Simulation summary

DFT (PBE) run on rhodium triantimonide (space group Im3̄) finished: density = 7.566 g/cm³, mean distance to the nearest neighbour = 2.642 Å, lattice constant a = 9.368 Å, mean distance from the Rh site to its 6 nearest neighbours = 2.642 Å [measured: density 7.9 g/cm³ (skutterudite, 298 K, X-ray density), a = 9.232 Å (CoAs3 type)]
DFT (PBE) run on HfW3Si3Ge (space group Pm) finished: density = 11.99 g/cm³, mean distance to the nearest neighbour = 2.538 Å, lattice constant a = 4.892 Å, lattice constant b = 4.207 Å, lattice constant c = 5.971 Å, β of the conventional cell = 92.23 °
DFT (PBE) run on WTa₃Si₄ (space group Pmm2) finished: density = 11.01 g/cm³, mean distance to the nearest neighbour = 2.606 Å, lattice constant a = 3.160 Å, lattice constant b = 7.792 Å, lattice constant c = 5.138 Å, mean distance from the Ta site to its 12 nearest neighbours = 2.855 Å
DFT (PBEsol) run on tetragonal LiYO₂ finished: density = 4.233 g/cm³, mean distance to the nearest neighbour = 2.223 Å, lattice constant a = 4.407 Å, lattice constant c = 10.33 Å, mean distance from the Y site to its 6 nearest neighbours = 2.246 Å [measured: a = 4.44, c = 10.3 Å (tetragonal, powder, metastable, quenched from above 900 C); LiYO2 (phase not stated): density 4.12 g/cm³]
DFT (PBE) run on chromium(III) phosphide (space group P6₃/mmc) finished: density = 5.610 g/cm³, mean distance to the nearest neighbour = 2.324 Å, lattice constant a = 3.076 Å, lattice constant c = 5.993 Å, mean distance from the P site to its 6 nearest neighbours = 2.324 Å [measured: CrP (Pnma): density 5.49 g/cm³ (theoretical density)]
PBE+D3(BJ) run on B₄N₃As (space group Pmm2) finished: density = 3.062 g/cm³, mean distance to the nearest neighbour = 1.530 Å, lattice constant a = 2.709 Å, lattice constant b = 6.628 Å, lattice constant c = 4.839 Å, mean distance from the As site to its 3 nearest neighbours = 1.778 Å
r2SCAN meta-GGA run on Th₂Sn (space group I4/mcm) finished: density = 10.29 g/cm³, mean distance to the nearest neighbour = 3.259 Å, lattice constant a = 7.727 Å, lattice constant c = 6.297 Å, mean distance from the Sn site to its 10 nearest neighbours = 3.281 Å
DFT (PBE) run on AgAsS (space group Pnma) finished: density = 4.915 g/cm³, mean distance to the nearest neighbour = 2.353 Å, lattice constant a = 12.05 Å, lattice constant b = 3.983 Å, lattice constant c = 6.049 Å, mean distance from the Ag site to its 4 nearest neighbours = 2.574 Å
DFT (PBEsol) run on RuCo₂ (space group P3̄m1) (remark: not the ground state) finished: density = 10.54 g/cm³, mean distance to the nearest neighbour = 2.471 Å, lattice constant a = 2.554 Å, lattice constant c = 6.105 Å, mean distance from the Ru site to its 12 nearest neighbours = 2.554 Å
DFT (PBEsol) run on spinel manganese orthotitanate (space group Fd3̄m) (remark: not the ground state) finished: density = 4.669 g/cm³, mean distance to the nearest neighbour = 1.940 Å, lattice constant a = 8.577 Å, mean distance from the Mn site to its 6 nearest neighbours = 2.143 Å [measured: density 4.49 g/cm³ (β, cubic spinel, X-ray density), a = 8.68 Å (cubic spinel, quenched from 1100-1200 C)]
DFT (PBEsol) run on chromium(III) tantalate (space group Cmmm) finished: density = 7.667 g/cm³, mean distance to the nearest neighbour = 1.975 Å, lattice constant a = 6.453 Å, lattice constant b = 6.557 Å, lattice constant c = 3.040 Å, mean distance from the Ta site to its 6 nearest neighbours = 1.989 Å
DFT (PBEsol) run on CoPt₃SiGe₃ (space group Pm) finished: density = 12.37 g/cm³, mean distance to the nearest neighbour = 2.402 Å, lattice constant a = 5.506 Å, lattice constant b = 3.587 Å, lattice constant c = 6.053 Å, β of the conventional cell = 90.29 °
PBE+D3(BJ) run on niobium(IV) oxide (space group P6₃/mmc) finished: density = 5.602 g/cm³, mean distance to the nearest neighbour = 2.076 Å, lattice constant a = 2.963 Å, lattice constant c = 9.741 Å, mean distance from the O site to its 3 nearest neighbours = 2.076 Å [measured: NbO2 (I41/a): density 5.9 g/cm³ (single crystal, 293 K)]
DFT-LDA run on YGa₅N₆ (space group P3m1) finished: density = 6.023 g/cm³, mean distance to the nearest neighbour = 1.951 Å, lattice constant a = 3.228 Å, lattice constant c = 15.94 Å, mean distance from the Y site to its 4 nearest neighbours = 2.153 Å
DFT (PBEsol) run on Hg₂MgHfSe₄ (space group P3̄m1) finished: density = 7.392 g/cm³, mean distance to the nearest neighbour = 2.593 Å, lattice constant a = 3.832 Å, lattice constant c = 16.25 Å, mean distance from the Hg site to its 2 nearest neighbours = 2.598 Å
DFT (PBEsol) run on NiCu₂Al₃ (space group P4/mmm) finished: density = 5.918 g/cm³, mean distance to the nearest neighbour = 2.513 Å, lattice constant a = 2.905 Å, lattice constant c = 8.866 Å, mean distance from the Ni site to its 14 nearest neighbours = 2.664 Å